Crystal  Case  Functional  Remark  ΔE<sub>B</sub>(Ta 4f) relative to TaF<sub>5</sub> vapor (solid referred to the Fermi level, vapor to the vacuum level) [eV]  Ta 4f binding energy shift relative to the average peak position in the electrode interior [eV]
amorphous HfO<sub>2</sub> sandwiched between TaN(001) electrodes  Ta atom (bonded to 1 O at 2.15 Å and 5 N at 2.17 to 2.26 Å; in the electrode's outer plane) in a stack  LAK ΔSCF on r²SCAN geometries  atoms' shifts narrowly missed their lab check; one small model of the interface  -11.63  0.03